Task: estimate the WC result for Ba2Ga6PdPt [R-3m, no. 166].
Answer: electronic DOS in a window of about ±0.2 eV centered on the Fermi energy 0.286 states/eV per atom

Task: estimate the PBEsol result for the (10-10) surface of TaMo2N3 [P-31m] (12.9 Å film).
Answer: electronic DOS in a window of about ±0.2 eV centered on the Fermi energy 0.454 states/eV per atom

Task: estimate the r2SCAN result for the (001) Rh3V2 surface [Immm, no. 71] (6.9 Å film).
Answer: electronic DOS in a window of about ±0.2 eV centered on the Fermi energy 1.271 states/eV per atom

Q: What does PBEsol give for the (010) CuLaPdSn2 surface [P21/m, no. 11] (8.9 Å film)?
A: The electronic DOS in a window of about ±0.2 eV centered on the Fermi energy is 0.639 states/eV per atom.

Q: What does HSE06 give for the (101) CoGaZr4 surface [P4/mcc, no. 124] (4.1 Å film)?
A: The electronic DOS in a window of about ±0.2 eV centered on the Fermi energy is 0.722 states/eV per atom.

Task: estimate the rev-vdW-DF2 result for Hf4MoPd [P4/mmm, no. 123].
Answer: electronic DOS in a window of about ±0.2 eV centered on the Fermi energy 1.256 states/eV per atom

Task: estimate the optB88-vdW result for AlRu2Sc3 [P4/mmm, no. 123].
Answer: electronic DOS in a window of about ±0.2 eV centered on the Fermi energy 0.514 states/eV per atom

Task: estimate the HSE06 result for the (110) Hf3Te surface [I-4, no. 82] (7.9 Å film).
Answer: electronic DOS in a window of about ±0.2 eV centered on the Fermi energy 0.504 states/eV per atom

Task: estimate the LDA result for CoNiCuAl2 [P3m1].
Answer: electronic DOS in a window of about ±0.2 eV centered on the Fermi energy 0.558 states/eV per atom

Task: estimate the LDA result for the (100) surface of Pu2Rh2In [P4/mbm] (7.4 Å film).
Answer: electronic DOS in a window of about ±0.2 eV centered on the Fermi energy 3.228 states/eV per atom, spin polarization near the Fermi level 81.28 % and largest local magnetic moment (spin contribution) 4.841 Bohr magnetons

Q: What does HSE06 give for a (110) film of AlNZr3 (about 10 Å thick, with In for the outermost Al)?
A: The electronic DOS in a window of about ±0.2 eV centered on the Fermi energy is 0.580 states/eV per atom.

Task: estimate the r2SCAN result for the (101) Ag2AuS2 surface [I4/mmm, no. 139] (7.2 Å film).
Answer: electronic DOS in a window of about ±0.2 eV centered on the Fermi energy 0.500 states/eV per atom

Task: estimate the r2SCAN result for the (100) MoNb7 surface [I4/mmm, no. 139] (6.9 Å film) (remark: doubtful).
Answer: electronic DOS in a window of about ±0.2 eV centered on the Fermi energy 1.266 states/eV per atom

Task: estimate the PBEsol result for the (100) surface of V6Mo [C2/m] (13.3 Å film).
Answer: electronic DOS in a window of about ±0.2 eV centered on the Fermi energy 1.455 states/eV per atom

Q: What does LDA give for the (100) Fe3Ni2 surface [Pmna, no. 53] (8.0 Å film)?
A: The electronic DOS in a window of about ±0.2 eV centered on the Fermi energy is 1.117 states/eV per atom, the spin polarization near the Fermi level is -64.55 % and the largest local magnetic moment (spin contribution) is 2.781 Bohr magnetons.

Q: What does r2SCAN give for the (010) surface of Y3RhNi [P21/m] (7.9 Å film)?
A: The electronic DOS in a window of about ±0.2 eV centered on the Fermi energy is 0.823 states/eV per atom.

Task: estimate the PBEsol result for the (001) Pd5S2 surface [C2/c, no. 15] (10.7 Å film).
Answer: electronic DOS in a window of about ±0.2 eV centered on the Fermi energy 0.434 states/eV per atom

Task: estimate the r2SCAN+SOC result for the (101) surface of Cu2SiSe4 [I-42m] (18.9 Å film).
Answer: electronic DOS in a window of about ±0.2 eV centered on the Fermi energy 0.736 states/eV per atom

Task: estimate the WC result for the (110) ordered MgZr0.5Ti0.5 surface [P4mm, no. 99] (6.3 Å film).
Answer: electronic DOS in a window of about ±0.2 eV centered on the Fermi energy 1.438 states/eV per atom

Task: estimate the HSE06 result for a (10-10) film of Zr6CO2 (about 15 Å thick (on the ordered crystal's own axes), with N for the outermost O).
Answer: electronic DOS in a window of about ±0.2 eV centered on the Fermi energy 0.518 states/eV per atom

Task: estimate the HSE06+D3(BJ) result for a sheet of Nb2Se3 [P3m1, no. 156] (3 layers).
Answer: electronic DOS in a window of about ±0.2 eV centered on the Fermi energy 0.363 states/eV per atom

Task: estimate the HSE06 result for the (110) CuInRhZr surface [F-43m, no. 216] (11.3 Å film).
Answer: electronic DOS in a window of about ±0.2 eV centered on the Fermi energy 0.462 states/eV per atom

Task: estimate the PBEsol result for a (010) film of Sr2Ag2Ge (about 12 Å thick (on the ordered crystal's own axes), with Cd for the outermost Ag).
Answer: electronic DOS in a window of about ±0.2 eV centered on the Fermi energy 0.433 states/eV per atom

Q: What does HSE06 give for a (100) film of Ni6Sc2Si (about 8 Å thick (on the ordered crystal's own axes), with Co for the outermost Ni)?
A: The electronic DOS in a window of about ±0.2 eV centered on the Fermi energy is 0.308 states/eV per atom, the spin polarization near the Fermi level is 18.01 % and the largest local magnetic moment (spin contribution) is 1.896 Bohr magnetons.

Task: estimate the r2SCAN result for the (110) CoMn4Ti5 surface [P4/mmm, no. 123] (4.2 Å film) (remark: doubtful).
Answer: electronic DOS in a window of about ±0.2 eV centered on the Fermi energy 0.826 states/eV per atom, spin polarization near the Fermi level -53.52 % and largest local magnetic moment (spin contribution) 3.332 Bohr magnetons

Task: estimate the LDA result for the (110) Al5Ni surface [P4/mmm, no. 123] (3.9 Å film) (remark: doubtful).
Answer: electronic DOS in a window of about ±0.2 eV centered on the Fermi energy 0.420 states/eV per atom

Q: What does r2SCAN+SOC give for the (11-20) BaCuSr2 surface [R-3m, no. 166] (8.7 Å film)?
A: The electronic DOS in a window of about ±0.2 eV centered on the Fermi energy is 1.342 states/eV per atom.

Task: estimate the r2SCAN result for a (11-20) film of AlCV2 (about 7 Å thick (on the ordered crystal's own axes), with Si for the outermost Al).
Answer: electronic DOS in a window of about ±0.2 eV centered on the Fermi energy 0.566 states/eV per atom

Task: estimate the PBEsol result for the (110) Al2Ru3Ta surface [P4/mmm, no. 123] (8.7 Å film) (remark: doubtful).
Answer: electronic DOS in a window of about ±0.2 eV centered on the Fermi energy 0.763 states/eV per atom

Task: estimate the PBEsol result for the (110) Fe4Hf3Ta surface [P4/mmm, no. 123] (8.7 Å film).
Answer: electronic DOS in a window of about ±0.2 eV centered on the Fermi energy 0.870 states/eV per atom, spin polarization near the Fermi level -19.29 % and largest local magnetic moment (spin contribution) 0.425 Bohr magnetons

Q: What does optB88-vdW give for Co3Cu2 [R-3m, no. 166]?
A: The electronic DOS in a window of about ±0.2 eV centered on the Fermi energy is 0.855 states/eV per atom, the spin polarization near the Fermi level is -60.13 % and the largest local magnetic moment (spin contribution) is 1.550 Bohr magnetons.

Task: estimate the WC result for the (110) Br4Cs2F2Ta surface [C2/m, no. 12] (6.1 Å film).
Answer: electronic DOS in a window of about ±0.2 eV centered on the Fermi energy 0.571 states/eV per atom